First-principles data

r2SCAN predicts that Cd3ZnS4 (Cm) (+1.2% uniaxial strain along [100]) has a longest Cd bond length in the first coordination shell of 2.577 Å and a mean lateral strain ε_lat of -0.428 %.